Simulation summary

r2SCAN+U run on Li6Mn2O7 [C2/c] finished: bulk elastic modulus = 128 GPa
r2SCAN meta-GGA run on CaPd6As4 [P-6m2] finished: bulk elastic modulus = 132 GPa